At the r²SCAN level, P on Zn's site in MgZn7Se8 in F-43m (an ordered alloy, on the 24g site with 4 Se neighbours at a mean 2.46 Å) shows a nearest-neighbour P–Se distance, charge state 0 of 2.44 angstrom, a Δr(P) from the lattice site, q = 0 of 0.77 angstrom, a nearest-neighbour P–Zn distance, charge state -1 of 2.37 angstrom and a Δr(P) from the lattice site, q = -1 of 0.87 angstrom.